First-principles data

Within DFT (r2SCAN), Ba2H6Pt (Cmce, orthorhombic) is found to have a ΔEf of -0.67 eV atom⁻¹.
Within r²SCAN+rVV10, the MoSi2-type PdTi2 (103) surface is found to have a surface energy per unit area of 2.17 J/m².
Within DFT (r2SCAN), Cu2Ge5Te4Se8 (I-4) is found to have a volume of 27.6 Å³/atom.
BaPt2Si2 (I4/mmm) was studied in DFT (r2SCAN), where its calculated Eg equals 0.00 eV.
SnSe with Na impurities at 10^17.4 cm⁻³, grown at 610 °C under conditions corresponding to 1 on a scale from anion-poor (0) to anion-rich (1) was studied in r²SCAN (remark: in holes, at the solubility limit), where its log₁₀(doping limit/cm⁻³) equals 20.56.
CdCl4Na2 (Pbam, orthorhombic) was studied in a fit to the RPA's screening (on r²SCAN's bands), where its inverse screening length equals 1.26 Å⁻¹.
B2Ba2Be3O8 (R32, rhombohedral) was studied in DFT (r2SCAN), where its crystallographic density Dx equals 4.66 g/cm3, its energy above the convex hull of competing phases equals 107 meV atom⁻¹ and its cohesive energy (E_coh) equals 6.26 eV atom⁻¹.
AsBaNa (P4/nmm, tetragonal) was studied in hybrid DFT (HSE06), where its calculated Eg equals 1.02 eV.
O2PbSn (Pmma, orthorhombic) was studied in r²SCAN+rVV10, where its calculated Eg equals 0.60 eV.
As2Ca2Mg (Cmc21, orthorhombic) was studied in the study of doping limits (r²SCAN+rVV10, against HSE06's band edges), where its n-type doping limit below the conduction band minimum equals -0.16 eV and its VBM-referenced Fermi energy at the hole-doping limit equals 0.30 eV.
Within r²SCAN+rVV10, the In2Nb3Rh2 (001) surface (I4/mmm, tetragonal) is found to have a WF of 4.44 eV.
Within DFT (r2SCAN), CeLi2P2 (P-3m1, trigonal) (face: (0 0 1)) is found to have an area fraction of {0001} facets in the Wulff shape of 39 %.
Within DFT (PBE), the CsCl-type LaTl (210) surface (Pm-3m, cubic) is found to have a WF of 2.81 eV.
Within DFT (r2SCAN), Al4BaIr4 (P4/nmm, tetragonal) is found to have a total magnetic moment per atom of 0.00 Bohr magnetons per atom.
Within r²SCAN+rVV10, Mo2N3Sr (Cmmm, orthorhombic) (remark: the magnetic order is undecided) is found to have a site magnetic moment (max.) of 0.30 μB, a μ_0M_s of 0.00 T, a magnitude of the spin polarization at the Fermi level of 0.0 % and an energy by which FM order is favored over the best competing order of -4 meV per magnetic atom.
strontium dioxide (Immm, orthorhombic) was studied in hybrid DFT (HSE06), where its calculated Eg equals 4.21 eV.
Within r²SCAN+rVV10, against HSE06's band edges, interstitial H in KSmSe2 (R-3m) (remark: 4f levels left out) is found to have an ionization energy of the deepest defect level, measured from the nearer band edge of 1.12 eV, a donor CTL below the CB minimum of 1.12 eV and a Hi acceptor level above the VBM of 1.50 eV.
Within DFT (r2SCAN), ZrO2: monoclinic ZrO2 with 1 N and 3 H added, and 2 O removed, in charge state +2, structure cf0095 is found to have a relative energy (starting structure = 0) of -0.63 eV.
Within DFT (r2SCAN), B2O6RbSb (R-3, rhombohedral) is found to have a calculated Eg of 4.25 eV.
the BaInRbTe3 (130) surface (Cmcm, orthorhombic) was studied in r²SCAN+rVV10, where its surface energy per unit area equals 0.28 J/m².
Within DFT (PBE), In2La8N5 (Cmmm, orthorhombic) is found to have a ΔEf of -0.98 eV atom⁻¹.
GaSb with Be impurities at 10^20.04 cm⁻³, grown at 700 °C under conditions corresponding to 1 on a scale from anion-poor (0) to anion-rich (1) was studied in r²SCAN (remark: in holes, at the solubility limit), where its log₁₀(doping limit/cm⁻³) equals 20.65.
Within r²SCAN+rVV10, the Ba3OSn (100) surface (Imma, orthorhombic) is found to have a WF of 1.70 eV.
Within DFT (r2SCAN), the AsNiSe (210) surface (P213, cubic) (NM calculation) is found to have a surface energy per unit area of 0.70 J/m².